Calculated properties

Formula, Symmetry, System, Theory, Result
Sn₂S₃Se, Fmm2, 12 GPa, HSEsol, density of states within about 0.2 eV of the Fermi level 0.328 states/eV per atom
VAu₂, Cmcm, (010)-plane biaxial strain: +3.6%, optB86b-vdW, density of states within about 0.4 eV of the Fermi level 0.955 states/eV per atom; largest spin moment on one atom 1.932 μB
BaMgAg₂P₂O₈, P3̄, -, DFT-LDA, mean electron effective mass 0.43 electron masses
ScCuO₃, R3̄c, -, hybrid DFT (HSE06), density of states within about 0.2 eV of the Fermi level 0.161 states/eV per atom